Simulation summary

HISS+SOC run on ZrGe₂O₆ (P3̄1m, trigonal), sheared by +2.25% between the [112̄0] and [0001] axes finished: calculated band gap = 6.20 eV
HSE run on Au3VSSe3 (R3m) finished: calculated band gap = 1.29 eV
GW (G0W0 from HSE06) run on CsZn₂BO₃Cl₂ (R32, rhombohedral) finished: calculated band gap = 6.88 eV
TASK run on CaMgPH (R3̄m, rhombohedral) finished: calculated band gap = 2.43 eV
HISS run on GaAl3N2Bi2 (Cmm2) finished: calculated band gap = 0.00 eV
MVS run on ordered Sn₀.₅Ge₀.₅O₂ (Cmmm, orthorhombic), under biaxial strain of -1.5% in the (001) plane finished: calculated band gap = 2.44 eV
AM05 run on ordered Na₀.₅Cs₀.₅LaTe₂ (P2/m, monoclinic) finished: calculated band gap = 1.57 eV
DD-r2SCANH run on Li₂O (lithia) (Pnma, orthorhombic) finished: calculated band gap = 9.44 eV; vs experimental value: Li2O (Fm-3m): band gap = 8.0 eV (single crystal)
r²SCAN run on orthorhombic beryllium silicon nitride (Pna2₁, orthorhombic), under an applied pressure of 2.5 GPa finished: calculated band gap = 5.79 eV
HSE run on ordered Cd₂Sn₀.₅Si₀.₅O₄ (F4̄3m, cubic) finished: calculated band gap = 2.22 eV
GGA-PBEsol run on Ca₂Sn₃O₈ (C2/m, monoclinic) finished: calculated band gap = 2.60 eV
GGA-PBEsol run on BaSrZn2O2S2 (P3m1) finished: calculated band gap = 2.44 eV
PBEsol+D3(BJ) run on ordered CsCaAs₀.₅P₀.₅ (P4mm, tetragonal) finished: calculated band gap = 1.52 eV
HISS run on YAlGa (P6̄m2, hexagonal), constrained to the YAlSi lattice finished: calculated band gap = 0.00 eV
DD-r2SCANH run on YIn₃GaN₅ (R3m, rhombohedral) finished: calculated band gap = 1.33 eV
HSE run on ordered Mg₀.₂Cd₀.₈Se (I4̄, tetragonal) finished: calculated band gap = 1.88 eV
vdW-DF2 run on ordered Cd₀.₈Hg₀.₂S₀.₄Se₀.₆ (R3m, rhombohedral) finished: calculated band gap = 0.00 eV
r2SCANh run on ordered Sn₀.₂Si₀.₃Ge₀.₅ (R3m, rhombohedral), sheared by +2.25% between the [0001] and [11̄00] axes finished: calculated band gap = 0.49 eV
HLE16 run on Mn₃ZnS₂Te₂ (Pm, monoclinic), sheared by +3.6% between the [001] and [010] axes finished: calculated band gap = 1.85 eV
r2SCAN+D3(BJ)+SOC run on Ca₂LaTaO₆ (C2/m, monoclinic), sheared by +3.38% between the [100] and [010] axes finished: calculated band gap = 3.96 eV
HSE run on CsScS₂ (P6₃/mmc, hexagonal), under an applied pressure of 6 GPa finished: calculated band gap = 2.44 eV
evGW0@r2SCAN run on MgB₂GeN₄ (I4̄2m, tetragonal), ε_[100] = +2.4%, uniaxial finished: calculated band gap = 4.56 eV
HSE run on L12 trinickel silicide, sheared by +6.75% between the [110] and [001] axes finished: calculated band gap = 0.00 eV; vs experimental value: unstrained Ni3Si (Pm-3m): band gap = 0 eV (metallic, no gap)
HSE12 run on Cu2SnS3 (Imm2) finished: calculated band gap = 0.99 eV